Calculated properties

Compound	Space group	System	Functional	Remark	Result
Np-Co-Ga compound NpCoGa5	P4/mmm, No. 123	-	r²SCAN	-	crystal density 8.91 g/cm³; formation energy ΔEcp relative to the most competing phases -27 meV/atom; cohesive energy per atom 3.72 eV/atom; density of states at the Fermi energy 0.41 per eV per atom
strontium gallium aluminum telluride SrGaAlTe4	P4/nbm, No. 125	-	G0W0@r2SCAN (with r2SCAN's spin-orbit coupling added)	-	calculated direct bandgap Eg,dir (G0W0 with SOC) 1.81 eV; calculated difference between the direct and fundamental band gaps (G0W0+SOC) 0.00 eV
realgar (As4S4)	P2_1/c, No. 14	(010) slab	r2SCAN+rVV10	-	surface energy γ 0.18 J m⁻²
Ag3In2	P-3m1	-	r²SCAN	-	crystal density 8.53 g/cm³; formation energy ΔEcp relative to the most competing phases 107 meV/atom; cohesive energy per atom 2.63 eV/atom; density of states at the Fermi energy 0.25 per eV per atom
CsCaCo4P4	P4/mmm	-	r²SCAN	-	mean atomic volume 17.6 A^3/atom
Zr-Ni-Zn compound ZrNi4Zn	F-43m, No. 216	-	r²SCAN	-	calculated band gap 0.00 eV
B2 CaCd	Pm-3m	(210) surface	r²SCAN	-	surface energy γ 0.81 J m⁻²
hafnium titanium nitride Hf2Ti3N4	P-3m1, No. 164	interstitial sulfur atom	r²SCAN	-	binding energy of an extra sulfur atom to the host lattice 0.71 eV; volume change on inserting one S atom 14.1 Å^3; change in total magnetic moment of the cell on adding one S atom 0.00 Bohr magnetons
Er-Mg-Ni compound ErMgNi	Cmcm, No. 63	(010) slab	RPBE	-	E_ads(H) from RPBE -0.665 eV; *CO adsorption energy ΔE from RPBE -1.65 eV; ΔE(*H) − ΔE(*CO) (GGA-RPBE) 0.98 eV
HgCdTeS	R3m, No. 160	interstitial copper atom	the study of a defect (r2SCAN+rVV10, against HSE06's band edges)	-	formation energy of the defect with the Fermi level at mid-gap, under growth conditions that favour it 0.61 eV; interstitial formation energy at mid-gap (elemental reference) 0.61 eV
Ca7Ag(O2)8	P1, No. 1	-	r2SCAN0	-	crystal density 3.60 g/cm³; formation energy ΔEcp relative to the most competing phases 83 meV/atom
sodium indium telluride NaInTe2	I4/mcm, No. 140	-	HSE06	-	calculated band gap 1.38 eV
strontium rhodium boride SrRh2B2	Fddd, No. 70	(111) slab, slab: large	r²SCAN	-	DFT-r2SCAN adsorption energy of atomic carbon 2.50 eV; DFT-r2SCAN adsorption energy of atomic oxygen -2.13 eV; r2SCAN-calculated ΔΔE_ads(C − O) 4.633 eV
hafnium osmium arsenide HfOsAs	F-43m, No. 216	-	r²SCAN	-	G-modulus 56 GPa; Young's modulus of elasticity 152 GPa
V-Pd-Cu compound V3PdCu	I4mm, No. 107	-	r²SCAN	-	formation energy from the elements -0.13 eV/atom
4H-SiC	P6_3mc, No. 186	tantalum-on-silicon substitution	the study of a defect (r2SCAN, against HSE06's band edges, with one trapped carrier's self-interaction removed)	-	formation energy of the defect with the Fermi level at mid-gap, under growth conditions that favour it 3.09 eV; formation energy of the defect on its preferred site (Fermi level at midgap, most favourable chemical potentials) 3.09 eV
cadmium zinc oxide CdZn2O3	Cc, No. 9	-	r²SCAN	-	calculated direct gap Eg^dir 0.57 eV
C40 TaSi2	-	(11-21) slab	r²SCAN	-	surface energy γ 2.10 J m⁻²
Hg4Se3S	P-4m2	-	r2SCAN+rVV10	-	proportion of the equilibrium crystal habit covered by {001} faces 23.3 %
titanium vanadium oxide Ti2V4O9	P-3c1, No. 165	element: O, face: (0 1 2)	r2SCAN+U	-	formation energy of a surface O vacancy 5.49 eV
titanium carbide Ti6C5	C2/m, No. 12	(131) slab	RPBE	-	E_ads(Cl) from RPBE -2.234 eV
Sr2Fe2OSe2F2	I4/mmm, No. 139	interstitial magnesium atom	r²SCAN	with one Fe atom pushed out of its site, with the framework broken	binding energy of an extra magnesium atom to the host lattice -0.28 eV
Ca7NbSi2N9	P2_1/m, No. 11	-	HSE06	-	calculated band gap 3.16 eV
Ca-Pd-Hg compound Ca3Pd3Hg	Cmcm, No. 63	-	r²SCAN	-	K0 61 GPa
Bi6O8Se	R-3	-	HSE06	-	formation energy from the elements -1.02 eV/atom
LiSc3O4	I4/mmm	-	r2SCAN+rVV10	-	crystal density 4.16 g/cm³; formation energy ΔEcp relative to the most competing phases 20 meV/atom; cohesive energy per atom 6.47 eV/atom; density of states at the Fermi energy 0.28 per eV per atom
Hg3In2Se6	C2	-	r2SCAN+rVV10	-	K0 36 GPa
potassium beryllium oxide K4Be3O5	C2/c, No. 15	-	an optimally tuned hybrid	-	calculated band gap 6.66 eV
niobium aluminum carbide Nb3Al2C	P4_132, No. 213	(110) slab	r²SCAN	-	surface energy γ 2.38 J m⁻²
zirconium nitride Zr6N	P-31m, No. 162	-	r2SCAN+rVV10	-	mean atomic volume 20.5 A^3/atom
Zr4O	R-3	-	r²SCAN	-	formation energy from the elements -1.22 eV/atom
Ca2Au6Sb	P-3m1	-	r²SCAN	-	mean atomic volume 21.8 A^3/atom